{"compound": "monoclinic AgSbSe", "space_group": "P21/c", "system": "(11-1)-oriented surface", "method": "r2SCAN+rVV10", "surface energy per unit area [J/m²]": 0.35}
{"compound": "rhombohedral Ta2Mn3Co", "space_group": "R-3m", "system": "(10-11)-oriented surface", "method": "r2SCAN", "surface energy per unit area [J/m²]": 2.58}
{"compound": "hexagonal Mg19P2N10Te", "space_group": "P63/mmc", "system": "(0001)-oriented surface", "method": "r2SCAN", "remark": "may be polar", "surface energy per unit area [J/m²]": 1.20}
{"compound": "orthorhombic Nb6Mn6ZnGaSi4", "space_group": "Pmm2", "system": "(121)-oriented surface", "method": "r2SCAN", "surface energy per unit area [J/m²]": 2.21}
{"compound": "orthorhombic SmTaON2", "space_group": "Pnma", "system": "(121)-oriented surface", "method": "r2SCAN+rVV10", "surface energy per unit area [J/m²]": 1.67}
{"compound": "MgAl2SiN4", "space_group": "Pmn21", "system": "(110) surface", "method": "r2SCAN+rVV10", "surface energy per unit area [J/m²]": 2.33}
{"compound": "rutile-type ZrO2", "space_group": "P42/mnm", "system": "(110)-oriented surface", "method": "r2SCAN", "surface energy per unit area [J/m²]": 1.12, "observed": "ZrO2 (monoclinic, P21/c): mean surface energy 1.9 J/m² (surface enthalpy, derived from experimental data)"}
{"compound": "Sc3ZrO6", "space_group": "P21/m", "system": "(10-3) surface", "method": "r2SCAN", "remark": "perhaps lowered by a distortion", "surface energy per unit area [J/m²]": 1.36}